First-principles data

## MnNi₄Sb (space group F4̄3m)
r2SCAN results
formation energy per atom: 0.0 eV atom⁻¹

## Mg₃SiSe₄I₂ (space group Pnma)
r2SCAN results
formation energy per atom: -1.1 eV atom⁻¹

## LiNi₂CuB₂ (space group P2₁)
r2SCAN results
formation energy per atom: -0.2 eV atom⁻¹

## CsInH2 (space group Cmcm)
r2SCAN results
formation energy per atom: -0.3 eV atom⁻¹

## Cs₃NiO₂(O₂)₂ (space group P1)
r2SCAN+U results
formation energy per atom: -1.1 eV atom⁻¹

## LiCrF₄ (space group P2₁/c)
PBE results
formation energy per atom: -2.8 eV atom⁻¹

## LiCuGe (space group I4mm)
r2SCAN results
formation energy per atom: -0.1 eV atom⁻¹

## LaPt₃Be₂ (space group P6/mmm)
PBE results
formation energy per atom: -1.0 eV atom⁻¹